First-principles data

Within rev-vdW-DF2, the Li adatom defect in free-standing monolayer h-BN (remark: such values missed their lab check) is found to have a trap level Et − Ev (+1/0) of 2.32 eV and a vacuum-referenced (+1/0) charge transition level of -3.65 eV. A Va(O) center in cassiterite (tin dioxide) (lowest-energy structure taken separately for each charge) was studied in hybrid DFT (HSE06) (remark: not checked against measurements), where its defect relaxation volume for q = 0 equals 1.0 Å^3, its strain derivative of the formation energy in charge state 0 under tensile biaxial strain in the (001) plane equals -29 meV/% and its strain coefficient of the formation energy for uniaxial stress along [100], tension positive, charge state q = 0 equals -6 meV/%.